DFT results

dicobalt hexacarbonyl tert-butylacetylene adsorbed on bare monoclinic ZrO2(-111), molecularly adsorbed at 0.75 per nm² by r²SCAN+rVV10 (remark: at best metastable, as a reacted form is lower in r2SCAN+rVV10) => shortest bond length between an O atom of the adsorbate and an Zr atom of the surface 2.22 Å, shortest bond length between an C atom of the adsorbate and an O atom of the surface 1.32 Å, largest change in d(Co–C) from the free to the adsorbed molecule 0.140 Å, largest change in d(C–O) from the free to the adsorbed molecule 0.131 Å, largest change in Co-Co bond length on adsorption 0.029 Å